First-principles data

Compound & Symmetry & Functional & Average Bader volume of Co [Å3] & Average Bader volume of Fe [Å3] & Average Bader volume of S [Å3] \\
\hline
cobalt iron sulfide Co$_3$FeS$_8$ & R$\bar{3}$ & r2SCAN & 9.7 & 9.3 & 16.0 \\